CsGaS2-mC16 (C2/c), (001) surface, 13.8 Å film
functional: SCAN
remark: doubtful: it includes the strain energy of another functional's geometry
surface energy: 0.43 J/m²

ordered AlP0.4As0.6 (I-4m2)
functional: DFT (PBEsol)
transverse speed of sound in a polycrystal: 3.615 km/s
elastic Debye temperature: 428.2 K

MnCo2O6 (C2/m)
functional: PBE+D3(BJ)
computed band gap: 0.00 eV

NbWS4 (Cm), sheet, 2 layers
functional: DFT (PBEsol)
density of states within about 0.2 eV of the Fermi level: 0.461 states/eV per atom

tetragonal diplatinum silicide, (100) face, d_slab = 5.9 Å
functional: DFT (PBE)
work function: 5.11 eV
expt.: Pt2Si (I4/mmm): work function = 5.6 eV

ordered W0.25Mo0.75SeTe (P3m1), neutral missing Te atom (site 3 of 4), supercell of 36 atoms
functional: r2SCAN meta-GGA
computed gap between filled and empty levels: 0.152 eV

Ti4AlSi3 (I4/mmm)
functional: r2SCAN meta-GGA
lattice constant a: 5.477 Å
lattice constant c: 7.794 Å

Ir2PdNiGe4 (Pm)
functional: PW91
density of states within about 0.4 eV of the Fermi level: 0.281 states/eV per atom

ordered Ga1.5Al0.5NP (Cmm2)
functional: PET-OMat-S (machine-learned potential)
formation energy: -0.38 eV per atom

magnesium metaphosphate (C2/m)
functional: DFT-LDA
electron effective mass: 0.48 electron masses

RuFe2Ni (P4/mmm), (110) face, d_slab = 6.3 Å
functional: DFT (PBE)
mean distance to the nearest neighbour: 2.473 Å
distance between the film's outermost nuclei: 4.332 Å
shortest distance between two atoms: 2.404 Å

ordered Ge0.875Si0.125 (R3), In at the Si position, 1 out of 4
functional: SCAN
remark: doubtful: the average over energy may be far from the value at the Fermi level itself, and can even change the other way
density of states within about 0.4 eV of the Fermi level: 0.161 states/eV per atom